- fluoroperovskite CsCaF₃: DFT (PBE) calculated E_gap 6.96 eV